Simulation summary

formula	symmetry	system	theory	remark	highest phonon wavenumber at q = 0 (without LO–TO splitting) [cm-1]
Cu3Au-type TiPt₃	-	-	HSE06 hybrid DFT	without LO-TO splitting	173
Ba₂AuP	R3̄m, rhombohedral	-	DFT (PBEsol)	without LO-TO splitting	193
Mg4STe3	R3m	-	r2SCAN meta-GGA	without LO-TO splitting	364
Cd4S2SeTe	P4mm	-	DFT-LDA	without LO-TO splitting	266
HfIr₂Ga	I4/mmm, tetragonal	-	r2SCAN meta-GGA	without LO-TO splitting	197
WPd₃	I4/mmm, tetragonal	ε_[110] = +2%, uniaxial	EAM (force field)	without LO-TO splitting	195
Cr3Si	Pm-3n	-2.4% biaxial strain in the (110) plane	r2SCAN meta-GGA	without LO-TO splitting	471
AgHg₂BTe₄	I4̄, tetragonal	-	r2SCAN meta-GGA	without LO-TO splitting	487